Computed values

When Zr7PS12 (space group R-3, #148) is calculated with r²SCAN, the average Zr Bader charge is 2.13 e, the average P Bader charge is -1.66 e and the average S Bader charge is -1.11 e.